DFT results

r2SCAN run on B5SeS4 (R-3m, no. 166) finished: heat of formation = -0.40 eV atom⁻¹
HSE06 run on CaGeP2 (I-42d) finished: heat of formation = -0.59 eV atom⁻¹
r2SCAN run on Na3Co3Ge2O10 (Cm, no. 8), spin-paired calculation finished: heat of formation = -1.73 eV atom⁻¹
r2SCAN run on OsGe2 (osmium digermanide) (P4/mmm, no. 123) finished: heat of formation = 0.13 eV atom⁻¹
r2SCAN run on Li4Ca3O2(BO3)2 (C2/m, no. 12) finished: heat of formation = -2.71 eV atom⁻¹
r2SCAN run on CaGeSi3 (P63mc, no. 186) finished: heat of formation = -0.25 eV atom⁻¹
PBE run on PrOs4Si2 (P42/mnm) finished: heat of formation = -0.41 eV atom⁻¹
r2SCAN+U run on CaFeO2 (I41/amd, no. 141) finished: heat of formation = -2.33 eV atom⁻¹
PBE run on Sc2IrCu (Fm-3m, no. 225) finished: heat of formation = -0.70 eV atom⁻¹
r2SCAN run on Ra2Fe2OSe2F2 (I4/mmm) finished: heat of formation = -2.23 eV atom⁻¹
PBE run on NpMgGe (P4/nmm, no. 129) finished: heat of formation = -0.11 eV atom⁻¹
PBE run on CsCuS (Cmcm, no. 63) finished: heat of formation = -0.77 eV atom⁻¹